Simulation summary

Task: estimate the ωB97M-V//r²SCAN+rVV10 result for the reaction Mo(cht)(CO)2* + H2 → MoH(cht)(CO)2* + H* (with that H on an atom that held the fragment, with further changes of bonds) on amorphous HfO<sub>2</sub> surface with 6.7 OH per nm², after dissociative adsorption Mo(cht)(CO)<sub>3</sub> → Mo(cht)(CO)<sub>2</sub>* + CO (supercell area of 1.19 nm²) (remark: not checked against measurements; one patch of a glass that a learned potential made; other bonds change too; the precursor's own reaction is doubtful; the reference surface relaxed to a lower form; the surface rearranged as it relaxed).
Answer: reaction energy before product desorption, relative to the separated reactants 0.57 eV

Task: estimate the r²SCAN+rVV10 result for the reaction Ru(EtCp)2 → C14H17Ru* + H* (by C-H scission; Ru(EtCp)2 = bis(ethylcyclopentadienyl)ruthenium) at a full inhibitor layer of aniline (bound by aniline → C6H6N* + ½ H2; 2.7 per nm²), less one molecule per cell, on clean W(110) (supercell area of 1.48 nm²) (remark: not checked against measurements; a spectator ligand has slipped on or left its metal).
Answer: reaction energy before product desorption, relative to the separated reactants -1.21 eV

Task: estimate the optB88-vdW//r²SCAN+rVV10 result for the reaction MoOCl4 → MoOCl3* + Cl* (opening one of the surface's Si-O bonds) on amorphous SiO<sub>2</sub> with 4.1 × 10¹⁴ F atoms/cm² (supercell area of 1.45 nm²) (remark: not checked against measurements; one patch of a glass that a learned potential made; the slab has a lower form).
Answer: reaction energy before product desorption, relative to the separated reactants -0.56 eV

Task: estimate the optB88-vdW//r²SCAN+rVV10 result for the reaction Ru(tmm)(CO)3 → Ru(tmm)(CO)2* + CO* (Ru(tmm)(CO)3 = tricarbonyl(trimethylenemethane)ruthenium) on clean Cu(100) (supercell area of 1.01 nm²) (remark: not checked against measurements).
Answer: E(adsorbed products) − E(separated reactants), with the surface annealed -1.50 eV

Task: estimate the r²SCAN+rVV10 result for the reaction Mo(CO)6 → Mo(CO)5* + CO* at a full inhibitor layer of butanal (bound by butanal → C4H7O* + ½ H2; 5.6 per nm²) on pristine TiN(100) (supercell area of 1.78 nm²) (remark: not checked against measurements).
Answer: reaction energy before product desorption, relative to the separated reactants 1.46 eV

Q: What does optB88-vdW//r²SCAN+rVV10 give for the reaction MoF5* + H2 → MoHF4* + HF on MoF<sub>6</sub>-reacted amorphous MoO<sub>3</sub> (4.1 OH/nm², molybdenum native-oxide model), i.e. after O-H* + MoF<sub>6</sub> → O-MoF<sub>5</sub>* + HF (supercell area of 1.46 nm²) (remark: not checked against measurements; one patch of a glass that a learned potential made; the precursor's own reaction is doubtful)?
A: The net reaction energy with reactants and products at infinite separation is 1.29 eV.

Q: What does rev-vdW-DF2//r²SCAN+rVV10 give for the reaction Ru(tmm)(CO)3 → Ru(tmm)(CO)2* + CO* (Ru(tmm)(CO)3 = tricarbonyl(trimethylenemethane)ruthenium) at a full inhibitor layer of diethyl disulfide (bound by Et2S2 → 2 C2H5S*; 2.5 per nm²) on clean Ru(0001) (supercell area of 1.57 nm²) (remark: not checked against measurements; the inhibitors move aside, over an unknown barrier)?
A: The reaction energy before product desorption, relative to the separated reactants is -0.74 eV.

Task: estimate the rev-vdW-DF2//r²SCAN+rVV10 result for the reaction Si(OH)(OtBu)3 → Si(OtBu)3* + OH* (Si(OH)(OtBu)3 = tris(tert-butoxy)(hydroxy)silane) at a full inhibitor layer of (dimethylamino)trimethylsilane (bound by SiMe3(NMe2) → SiC5H14N* + ½ H2; 2.0 per nm²) on clean Mo(110) (supercell area of 1.54 nm²) (remark: not checked against measurements; a product has no bond to the surface, and might desorb; other bonds change too; the inhibitors move aside, over an unknown barrier).
Answer: reaction energy before product desorption, relative to the separated reactants -1.25 eV

Q: What does ωB97M-V//r²SCAN+rVV10 give for the reaction Si-H* + Ru(dmbd)(CO)3 → Si-Ru(CO)3(dmbd·H)* (Ru(dmbd)(CO)3 = tricarbonyl(2,3-dimethylbutadiene)ruthenium) on Si(110), with one H on each top Si atom (1.25 nm² cell) (remark: not checked against measurements)?
A: The reaction energy before product desorption, relative to the separated reactants is 0.30 eV.